DFT results

α-quartz SiO₂(101̄0), vicinal silanol density 7.6 nm⁻², band of the Si-O stretch of OH bonded to Hf and Si (2 modes per cell) at the reacting site after the step O-H* + HfCl4 → O-HfCl3* + HCl, 1.3 nm² surface cell by DFT-PBEsol (remark: such values missed their lab check in r2SCAN+rVV10; the product may have lower forms) → intensity-weighted band centre (harmonic) 874 cm-1